First-principles data

We ran r²SCAN+D3(BJ) on the (10-10) surface of Li2SnF6 (space group P-31m) (17.5 Å film) and found that its theoretical lowest direct bandgap is 6.446 eV.

When bulk In2O3 (bixbyite, Ia-3) is measured, the optical gap is 3.71 eV. We ran LDA on the (100) surface of In2O3 (space group C2/m) (12.9 Å film) and found that its theoretical lowest direct bandgap is 0.731 eV.